Simulation summary

compound & space group & system & method & remark & result \\
\hline
ZrSi$_2$ & Cmcm, No. 63 & Al-on-Si substitution, Wyckoff 4c site of Si, shortest interatomic distance 2.60 Å (to Si) & r2SCAN meta-GGA & not checked against measurements & ΔE$_f$ relative to the most stable Al site (Zr-rich limit set by E$_f$ = 0 for a native defect) 0.00 eV; ΔE$_f$ relative to the most stable Al site (Si-rich limit set by E$_f$ = 0 for a native defect) 0.22 eV; defect formation energy relative to the lowest-energy Al site, with chemical potentials halfway between their extremes 0.00 eV \\
TiSi$_2$ & Cmcm, No. 63 & Al-on-Si substitution, Wyckoff 4c site of Si, shortest interatomic distance 2.38 Å (to Si) & DFT (PBEsol) & not checked against measurements & ΔE$_f$ relative to the most stable Al site (Ti-rich limit set by E$_f$ = 0 for a native defect) 0.16 eV; ΔE$_f$ relative to the most stable Al site (Si-rich limit set by E$_f$ = 0 for a native defect) 0.16 eV; defect formation energy relative to the lowest-energy Al site, with chemical potentials halfway between their extremes 0.16 eV \\
RuSi & Pm-3m & Al on Si's site & RPBE & not checked against measurements & ΔE$_f$ relative to the most stable Al site (Ru-rich limit set by E$_f$ = 0 for a native defect) 0.00 eV; ΔE$_f$ relative to the most stable Al site (Si-rich limit set by E$_f$ = 0 for a native defect) 0.00 eV; defect formation energy relative to the lowest-energy Al site, with chemical potentials halfway between their extremes 0.00 eV \\
NiSi & Pnma, No. 62 & Al-on-Ni substitution & r2SCAN meta-GGA & not checked against measurements & ΔE$_f$ relative to the most stable Al site (Ni-rich limit set by E$_f$ = 0 for a native defect) 3.72 eV; ΔE$_f$ relative to the most stable Al site (Si-rich limit set by E$_f$ = 0 for a native defect) 0.00 eV; defect formation energy relative to the lowest-energy Al site, with chemical potentials halfway between their extremes 1.62 eV \\
Ni$_2$Si & Pnma, No. 62 & Al-on-Ni substitution, Ni site, Wyckoff 4c, nearest neighbor Si, d$_{NN}$ = 2.29 Å & DFT (PBEsol) & not checked against measurements & ΔE$_f$ relative to the most stable Al site (Ni-rich limit set by E$_f$ = 0 for a native defect) 2.82 eV; ΔE$_f$ relative to the most stable Al site (Si-rich limit set by E$_f$ = 0 for a native defect) 0.37 eV; defect formation energy relative to the lowest-energy Al site, with chemical potentials halfway between their extremes 1.19 eV \\
CoSi$_2$ & Fm$\bar{3}$m, No. 225 & Al interstitial defect & DFT (PBEsol) & not checked against measurements & ΔE$_f$ relative to the most stable Al site (Co-rich limit set by E$_f$ = 0 for a native defect) 1.01 eV; ΔE$_f$ relative to the most stable Al site (Si-rich limit set by E$_f$ = 0 for a native defect) 0.58 eV; defect formation energy relative to the lowest-energy Al site, with chemical potentials halfway between their extremes 0.80 eV \\
MoSi2 & I4/mmm & Al on Si's site & r2SCAN meta-GGA & not checked against measurements & ΔE$_f$ relative to the most stable Al site (Mo-rich limit set by E$_f$ = 0 for a native defect) 0.00 eV; ΔE$_f$ relative to the most stable Al site (Si-rich limit set by E$_f$ = 0 for a native defect) 1.43 eV; defect formation energy relative to the lowest-energy Al site, with chemical potentials halfway between their extremes 0.00 eV \\
NbSi2 & P6222 & Al on Nb's site & RPBE & not checked against measurements & ΔE$_f$ relative to the most stable Al site (Nb-rich limit set by E$_f$ = 0 for a native defect) 4.78 eV; ΔE$_f$ relative to the most stable Al site (Si-rich limit set by E$_f$ = 0 for a native defect) 0.00 eV; defect formation energy relative to the lowest-energy Al site, with chemical potentials halfway between their extremes 1.63 eV \\
Mo$_3$Si & Pm$\bar{3}$n, No. 223 & Al-on-Mo substitution & RPBE & not checked against measurements & ΔE$_f$ relative to the most stable Al site (Mo-rich limit set by E$_f$ = 0 for a native defect) 2.88 eV; ΔE$_f$ relative to the most stable Al site (Si-rich limit set by E$_f$ = 0 for a native defect) 0.00 eV; defect formation energy relative to the lowest-energy Al site, with chemical potentials halfway between their extremes 1.14 eV \\
CoSi & P2$_1$3, No. 198 & Al-on-Co substitution & RPBE & not checked against measurements; may not be converged with the cell's size & ΔE$_f$ relative to the most stable Al site (Co-rich limit set by E$_f$ = 0 for a native defect) 3.66 eV; ΔE$_f$ relative to the most stable Al site (Si-rich limit set by E$_f$ = 0 for a native defect) 0.21 eV; defect formation energy relative to the lowest-energy Al site, with chemical potentials halfway between their extremes 1.94 eV \\